When an In atom (bonded to 5 O; 2.58 Å from the defect) at interstitial H (charge -1; as a hydroxyl; nearest metals Ga at 2.5 Å, In at 2.6 Å, In at 2.8 Å, In at 2.8 Å and In at 3.1 Å) in a-InGaZnO4 at a low density of 5.24 g/cm³ is calculated with HSE06 on r²SCAN geometries (remark: such values missed their lab check, which had only other elements; a learned potential made the glass; metals trap two of the electrons, and in HSE06 such forms are almost never as stable as charge +1), the indium-115 quadrupolar coupling C_Q is 135 MHz.